Calculated properties

crystal & space group & case & functional & computed band gap [eV] \\
\hline
Al$_2$Ga$_2$NP$_3$ & No. 156 & - & MS2 & 0.53 \\
COS & R3m & at 2 GPa & GW (G₀W₀@r²SCAN) & 8.02 \\